First-principles data

CrHf4N4TiZr2 (Imm2) | GGA-PBEsol (remark: doubtful: the cell and its end members may not have kept one structure) | Hf2ZrTiN2–Hf2ZrCrN2 mixing energy (Amm2 endmembers as reference) 9.108 meV per atom